r2SCAN run on V₂B (#140) finished: volume = 10.4 Å³/atom
r2SCANh run on BaCr₂O₆ (#63) finished: volume = 14.3 Å³/atom